r2SCAN+D3(BJ) run on Suzuki phase Na6CdCl8 finished: formation energy = -2.02 eV/atom
PBE+U run on GdNb6PbSn4 in R-3m, #166 finished: formation energy = -0.25 eV/atom
PET-OMat-S (machine-learned potential) run on GeSnSTe in Amm2, #38 (remark: doubtful: it includes the strain energy of another functional's geometry) finished: formation energy = -0.24 eV/atom
SevenNet-l3i5 (machine-learned potential) run on Li2Sn2O5 in Ccc2, #37 finished: formation energy = -1.62 eV/atom